We ran r2SCAN+rVV10 on the point defect Pd<sub>Bi</sub> in tellurobismuthite (Bi<sub>2</sub>Te<sub>3</sub>) and found that its minimum Pd–Te interatomic distance in charge state 0 is 2.71 angstrom, its off-center displacement of Pd (charge state 0) is 0.29 angstrom, its minimum Pd–Te interatomic distance in charge state -3 is 2.64 angstrom and its off-center displacement of Pd (charge state -3) is 1.64 angstrom.
We ran DD-RSH-CAM on the point defect Pd<sub>Zn</sub> in zinc blende ZnTe and found that its minimum Pd–Te interatomic distance in charge state +1 is 2.60 angstrom, its off-center displacement of Pd (charge state +1) is 0.09 angstrom, its minimum Pd–Te interatomic distance in charge state 0 is 2.61 angstrom, its off-center displacement of Pd (charge state 0) is 0.17 angstrom, its minimum Pd–Te interatomic distance in charge state -1 is 2.62 angstrom and its off-center displacement of Pd (charge state -1) is 0.04 angstrom.